DFT results

Sr2In (space group Pnma) by r2SCAN, from the optical spectrum -> intraband plasma frequency 1.57 eV
RbCaBi (space group #62), temperature: 300 by Boltzmann equation in PET-MAD (on a structure that the potential relaxed and DFT didn't) -> Tr(κ_L)/3 at room temperature (BTE, ML interatomic potential) 1.30 W/(m·K), lattice contribution to the thermal conductivity at room temperature, maximum over all directions (Boltzmann transport, machine-learnt potential) 1.70 W/(m·K), lowest principal lattice thermal conductivity (LTC) at room temperature from a phonon BTE calculation with a machine learning potential (MLP) 1.00 W/(m·K), MLIP-based Boltzmann-transport lattice thermal conductivity anisotropy (highest/lowest direction) at room temperature 1.71, average isotopically pure lattice thermal conductivity at room temperature (BTE, machine-learning potential) 1.30 W/(m·K), average phonon broadening relative to mode frequency at room temperature from the BTE with a machine-learning force field 1.4 %
LiMgH3 (space group #161) by G₀W₀@r2SCAN -> min. E_g^dir (G0W0, r2SCAN start) 6.95 eV, minimum direct gap minus fundamental gap from G0W0 on top of r2SCAN 0.31 eV
Tl2Ac2SnTe5 (space group #8) by hybrid DFT (HSE06) -> calculated direct gap E_g^dir 1.85 eV
La2PI (space group #166) by DFT (r2SCAN) -> ρ(300 K) for 8 nm × 8 nm wire from r2SCAN 55.3 μΩ cm
Cs4CuAgP2 (space group #12) by DFT (r2SCAN) -> crystallographic density D_x 4.66 g/cm³, energy relative to competing phases 1 meV/atom, cohesive energy per atom 2.44 eV/atom
sodium auride (space group #194) by DFT (r2SCAN) -> crystallographic density D_x 8.60 g/cm³, energy relative to competing phases -3 meV/atom, cohesive energy per atom 2.60 eV/atom, DOS(E_F) 0.27 per eV per atom
Tc2Al2Si (space group #164) by DFT (r2SCAN) -> maximum local magnetic moment 0.48 μB, spontaneous magnetization 0.18 T, magnitude of the spin polarization at the Fermi level 54 %, energy of the lowest non-ferromagnetic order relative to the ferromagnetic state 10.7 meV per magnetic atom